Simulation summary

Nb_3 on TiN(111):NH, with NH in all sites of the next N layer, lowest-energy structure found, unreacted with the surface by GGA-PBEsol (remark: the same calculation in r2SCAN+rVV10 missed its lab check; rests on an intact structure that is metastable against reacting with the surface; the program warned about an electronic state; an idealized termination) => binding energy per atom against free atoms (positive if bound) 6.04 eV
Mn 4-mer on Si(111) with a complete CH3 termination of one CH3 on every top Si atom, lowest-energy structure found, unreacted with the surface by GGA-PBEsol (remark: the same calculation in r2SCAN+rVV10 missed its lab check; rests on an intact structure that is metastable against reacting with the surface; a cluster changed between flat and heaped in this method; its magnetic state differs between methods) => binding energy per atom against free atoms (positive if bound) 1.35 eV
Ag(111)-supported Sn2 cluster, lowest-energy structure found, unreacted with the surface by GGA-PBEsol (remark: the same calculation in r2SCAN+rVV10 missed its lab check; the program warned about an electronic state) => binding energy per atom against free atoms (positive if bound) 3.53 eV
Pd_2 supported on β-Si3N4 (10-10) with 4.5 NH2 per nm² and 4.5 NH per nm², lowest-energy structure found, unreacted with the surface by r2SCAN+rVV10 (remark: this method missed its lab check) => binding energy per atom against free atoms (positive if bound) 2.13 eV
ZnO(10-10)-supported Mn_6 (clean surface, wurtzite phase), lowest-energy structure found, unreacted with the surface by HSE06+D3(BJ)//r2SCAN+rVV10 (remark: the same calculation in r2SCAN+rVV10 missed its lab check; a larger cell may hold a lower, longer shape; the flat form isn't level) => binding energy per atom against free atoms (positive if bound) 2.22 eV